Simulation summary

vacuum-separated HfO2 (001) slab containing 6 cation planes and constructed from the non-centrosymmetric orthorhombic structure (space group Pca2_1), polarization along c, 1×2 surface cell, positive and negative polar surfaces bearing 2 OH⁻ and 2 H⁺ respectively, Nd-doped (2 on Hf sites, with 1 O vacancy, per 52 Å² cell), dopants in the surface cation layer on the negative side by r2SCAN+rVV10 (remark: not checked against measurements) -> mean effective coordination number of Nd 5.2, mean bond length of Nd 2.349 Å, mean Bader charge of Nd 2.19 e, shortest distance from Nd to Nd 5.02 Å, shortest distance from Nd to O vacancy 1.89 Å, mean change in the bond vectors far from the dopants 0.02 Å